Computed values

With DFT (r2SCAN), we obtain for Lu6WO12 [R-3, rhombohedral] an elongation of the equilibrium shape of 1, a flatness of the equilibrium shape of 1.18, a share of the equilibrium shape on its main form of face of 63 %, a mean surface energy of the equilibrium shape of 1.08 J/m², a formation energy of a 5 nm particle of -3.475 eV per atom and a sphericity of the equilibrium shape of 0.86.
With DFT (r2SCAN), we obtain for MgZr3N4 [I4/mmm, tetragonal] an elongation of the equilibrium shape of 1, a flatness of the equilibrium shape of 1.05, a mean surface energy of the equilibrium shape of 1.53 J/m², a formation energy of a 5 nm particle of -1.634 eV per atom and a sphericity of the equilibrium shape of 0.81.
Calculations on NdGaGe2O7 [P21/c, monoclinic] with DFT (r2SCAN) yield an elongation of the equilibrium shape of 1.21, a flatness of the equilibrium shape of 1.32, a share of the equilibrium shape on its main form of face of 23 %, a mean surface energy of the equilibrium shape of 1.13 J/m², a formation energy of a 5 nm particle of -2.250 eV per atom and a sphericity of the equilibrium shape of 0.90.
With DFT (r2SCAN), we obtain for ErPdSn [Pnma, orthorhombic] an elongation of the equilibrium shape of 1.04, a flatness of the equilibrium shape of 1.09, a share of the equilibrium shape on its main form of face of 29 %, a mean surface energy of the equilibrium shape of 1.20 J/m², a formation energy of a 5 nm particle of -0.764 eV per atom and a sphericity of the equilibrium shape of 0.95.
With DFT (r2SCAN), we obtain for Y12Hf15N28 [R3m, rhombohedral] an elongation of the equilibrium shape of 1.01, a flatness of the equilibrium shape of 1, a share of the equilibrium shape on its main form of face of 97 %, a mean surface energy of the equilibrium shape of 1.39 J/m², a formation energy of a 5 nm particle of -1.780 eV per atom and a sphericity of the equilibrium shape of 0.81.
With DFT (r2SCAN), we obtain for layered perovskite Sr2MoO4 an elongation of the equilibrium shape of 1, a flatness of the equilibrium shape of 1.18, a share of the equilibrium shape on its main form of face of 33 %, a mean surface energy of the equilibrium shape of 1.07 J/m², a formation energy of a 5 nm particle of -2.621 eV per atom and a sphericity of the equilibrium shape of 0.91.
With DFT (r2SCAN), we obtain for Ca3Ga3Ge3O14 [P321] (remark: with most of the surface rearranged) an elongation of the equilibrium shape of 1, a flatness of the equilibrium shape of 1, a share of the equilibrium shape on its main form of face of 79 %, a mean surface energy of the equilibrium shape of 0.76 J/m², a formation energy of a 5 nm particle of -2.203 eV per atom and a sphericity of the equilibrium shape of 0.93.
Calculations on BaSrPt2O6 [P21/c, monoclinic] with DFT (r2SCAN) yield an elongation of the equilibrium shape of 3.2, a flatness of the equilibrium shape of 1.1, a share of the equilibrium shape on its main form of face of 29 %, a mean surface energy of the equilibrium shape of 0.74 J/m², a formation energy of a 5 nm particle of -1.616 eV per atom and a sphericity of the equilibrium shape of 0.78.
Calculations on CaLa2O2 [I4/mmm] with DFT (r2SCAN) yield an elongation of the equilibrium shape of 1, a flatness of the equilibrium shape of 1.27, a mean surface energy of the equilibrium shape of 0.49 J/m², a formation energy of a 5 nm particle of -2.301 eV per atom, a sphericity of the equilibrium shape of 0.88 and a share of the equilibrium shape on {001} of 13 %.
Calculations on Co7Pt [Fm-3m, cubic] with DFT (r2SCAN) yield an elongation of the equilibrium shape of 1, a flatness of the equilibrium shape of 1, a mean surface energy of the equilibrium shape of 2.24 J/m², a formation energy of a 5 nm particle of 0.194 eV per atom and a sphericity of the equilibrium shape of 0.95.
Calculations on TaO2F [R32, rhombohedral] with DFT (r2SCAN) (remark: with most of the surface rearranged) yield an elongation of the equilibrium shape of 1, a flatness of the equilibrium shape of 1.09, a mean surface energy of the equilibrium shape of 0.92 J/m², a formation energy of a 5 nm particle of -3.145 eV per atom and a sphericity of the equilibrium shape of 0.95.
With r2SCAN+rVV10, we obtain for CaMnSi [P4/nmm, tetragonal] an elongation of the equilibrium shape of 1, a flatness of the equilibrium shape of 2.01, a share of the equilibrium shape on its main form of face of 43 %, a mean surface energy of the equilibrium shape of 1.02 J/m² and a formation energy of a 5 nm particle of -0.340 eV per atom.
With DFT (r2SCAN), we obtain for α-V3S an elongation of the equilibrium shape of 1.07, a flatness of the equilibrium shape of 1, a share of the equilibrium shape on its main form of face of 37 %, a mean surface energy of the equilibrium shape of 1.97 J/m², a formation energy of a 5 nm particle of -0.422 eV per atom and a sphericity of the equilibrium shape of 0.95.
With DFT (r2SCAN), we obtain for NaIr5Zn2Al2As [I4/mmm, tetragonal] an elongation of the equilibrium shape of 1, a flatness of the equilibrium shape of 6.28, a share of the equilibrium shape on its main form of face of 77 %, a mean surface energy of the equilibrium shape of 0.62 J/m², a formation energy of a 5 nm particle of -0.461 eV per atom and a sphericity of the equilibrium shape of 0.55.
With DFT (r2SCAN), we obtain for Hf4Sn2N3 [R-3m] an elongation of the equilibrium shape of 1, a flatness of the equilibrium shape of 1.01, a share of the equilibrium shape on its main form of face of 34 %, a mean surface energy of the equilibrium shape of 1.15 J/m², a formation energy of a 5 nm particle of -1.065 eV per atom and a sphericity of the equilibrium shape of 0.91.
With r2SCAN+rVV10, we obtain for GaTaW8Se3S15 [P-3m1, trigonal] an elongation of the equilibrium shape of 1, a flatness of the equilibrium shape of 7.8, a share of the equilibrium shape on its main form of face of 72 %, a mean surface energy of the equilibrium shape of 0.42 J/m², a formation energy of a 5 nm particle of -0.731 eV per atom and a sphericity of the equilibrium shape of 0.51.